DFT results

With r²SCAN, we obtain for Zr₂HfN₄ (Pnma) a shear modulus of 108 GPa and a Young's modulus of 272 GPa.